Simulation summary

Li3NdSb2 [P-3m1] by r²SCAN -> Nd 5d PDOS per atom integrated over occupied states 2.0, Sb 5s PDOS per atom integrated over occupied states 1.6, occupied Sb 5s band centre relative to E_F -9.27 eV, Sb 5p PDOS per atom integrated over occupied states 4.4, occupied Sb 5p band centre relative to E_F -2.41 eV
CsIn2AcBr6 [R3] by r²SCAN+rVV10 -> Cs 5p PDOS per atom integrated over occupied states 6.0, barycentre of the filled part of the Cs 5p band referenced to the valence band edge E_v -7.61 eV, In 5s PDOS per atom integrated over occupied states 1.9, barycentre of the filled part of the In 5s band referenced to the valence band edge E_v -2.22 eV, In 5p PDOS per atom integrated over occupied states 0.9, Ac 6d PDOS per atom integrated over occupied states 1.6
monoclinic C8H16Cl2O2Pt [C2/c] by r²SCAN+rVV10 -> Pt 5d PDOS per atom integrated over occupied states 8.5, barycentre of the filled part of the Pt 5d band referenced to the valence band edge E_v -1.64 eV, H 1s PDOS per atom integrated over occupied states 0.7, barycentre of the filled part of the H 1s band referenced to the valence band edge E_v -4.89 eV, C 2p PDOS per atom integrated over occupied states 2.9, barycentre of the filled part of the C 2p band referenced to the valence band edge E_v -4.83 eV
Sr2CuF7 [C2/c] by r²SCAN -> Cu 3d PDOS per atom integrated over occupied states 8.8, barycentre of the filled part of the Cu 3d band referenced to the valence band edge E_v -2.73 eV, F 2p PDOS per atom integrated over occupied states 5.7, barycentre of the filled part of the F 2p band referenced to the valence band edge E_v -1.94 eV
trigonal ZnIrTeO6 [P-31c] by r²SCAN -> Zn 3d PDOS per atom integrated over occupied states 9.9, barycentre of the filled part of the Zn 3d band referenced to the valence band edge E_v -5.57 eV, Ir 5d PDOS per atom integrated over occupied states 6.7, barycentre of the filled part of the Ir 5d band referenced to the valence band edge E_v -3.42 eV, Te 5s PDOS per atom integrated over occupied states 0.8, barycentre of the filled part of the Te 5s band referenced to the valence band edge E_v -10.55 eV
tetragonal Mg3CrAu12 [P4/mmm] by r²SCAN -> Cr 3d PDOS per atom integrated over occupied states 5.0, occupied Cr 3d band centre relative to E_F -1.47 eV, Au 5d PDOS per atom integrated over occupied states 9.8, occupied Au 5d band centre relative to E_F -4.77 eV
monoclinic Cs2AlP3O10 [P21/c] by r²SCAN -> Cs 5p PDOS per atom integrated over occupied states 6.0, barycentre of the filled part of the Cs 5p band referenced to the valence band edge E_v -6.21 eV, Al 3p PDOS per atom integrated over occupied states 0.8, barycentre of the filled part of the Al 3p band referenced to the valence band edge E_v -5.80 eV, P 3p PDOS per atom integrated over occupied states 1.1, barycentre of the filled part of the P 3p band referenced to the valence band edge E_v -5.71 eV
tetragonal Zr2Pt9Au [P4/mmm] by r²SCAN -> Zr 4d PDOS per atom integrated over occupied states 2.9, occupied Zr 4d band centre relative to E_F -3.73 eV, Pt 5d PDOS per atom integrated over occupied states 9.0, occupied Pt 5d band centre relative to E_F -3.38 eV, Au 5d PDOS per atom integrated over occupied states 9.7, occupied Au 5d band centre relative to E_F -4.19 eV
trigonal RbPbRhCl6 [P312] by r²SCAN+rVV10 -> Rb 4p PDOS per atom integrated over occupied states 6.0, barycentre of the filled part of the Rb 4p band referenced to the valence band edge E_v -9.74 eV, Pb 6s PDOS per atom integrated over occupied states 2.0, barycentre of the filled part of the Pb 6s band referenced to the valence band edge E_v -6.50 eV, Pb 6p PDOS per atom integrated over occupied states 1.2, Rh 4d PDOS per atom integrated over occupied states 7.6
orthorhombic Ni3In [Pmmn] by r²SCAN -> Ni 3d PDOS per atom integrated over occupied states 8.9, occupied Ni 3d band centre relative to E_F -1.71 eV, In 5s PDOS per atom integrated over occupied states 1.3, occupied In 5s band centre relative to E_F -6.69 eV, In 5p PDOS per atom integrated over occupied states 2.6, occupied In 5p band centre relative to E_F -3.78 eV
orthorhombic perovskite ScAlO3 by r²SCAN -> Sc 3d PDOS per atom integrated over occupied states 1.2, barycentre of the filled part of the Sc 3d band referenced to the valence band edge E_v -2.58 eV, Al 3p PDOS per atom integrated over occupied states 0.7, barycentre of the filled part of the Al 3p band referenced to the valence band edge E_v -3.88 eV, O 2p PDOS per atom integrated over occupied states 5.1, barycentre of the filled part of the O 2p band referenced to the valence band edge E_v -2.30 eV
tetragonal Ti4Co5Ni [P4/mmm] by r²SCAN -> Ti 3d PDOS per atom integrated over occupied states 3.0, occupied Ti 3d band centre relative to E_F -2.33 eV, Co 3d PDOS per atom integrated over occupied states 7.8, occupied Co 3d band centre relative to E_F -2.57 eV, Ni 3d PDOS per atom integrated over occupied states 8.8, occupied Ni 3d band centre relative to E_F -2.35 eV
monoclinic InAs3O9 [Cc] by r²SCAN -> In 5s PDOS per atom integrated over occupied states 0.5, barycentre of the filled part of the In 5s band referenced to the valence band edge E_v -5.56 eV, In 5p PDOS per atom integrated over occupied states 0.7, barycentre of the filled part of the In 5p band referenced to the valence band edge E_v -3.81 eV, As 4s PDOS per atom integrated over occupied states 0.5, barycentre of the filled part of the As 4s band referenced to the valence band edge E_v -8.75 eV
tetragonal Cs3PCl7 [P4/mbm] by r²SCAN+rVV10 -> Cs 5p PDOS per atom integrated over occupied states 6.0, barycentre of the filled part of the Cs 5p band referenced to the valence band edge E_v -7.41 eV, P 3p PDOS per atom integrated over occupied states 2.4, Cl 3p PDOS per atom integrated over occupied states 5.5, barycentre of the filled part of the Cl 3p band referenced to the valence band edge E_v -2.73 eV
orthorhombic GeAs2Te4 [Pnma] by r²SCAN+rVV10 -> As 4p PDOS per atom integrated over occupied states 3.0, barycentre of the filled part of the As 4p band referenced to the valence band edge E_v -4.02 eV, Te 5s PDOS per atom integrated over occupied states 1.9, barycentre of the filled part of the Te 5s band referenced to the valence band edge E_v -11.05 eV, Te 5p PDOS per atom integrated over occupied states 4.1, barycentre of the filled part of the Te 5p band referenced to the valence band edge E_v -2.69 eV
hexagonal Ni2NbSn [P63/mmc] by r²SCAN -> Sn 5p PDOS per atom integrated over occupied states 3.1, occupied Sn 5p band centre relative to E_F -3.90 eV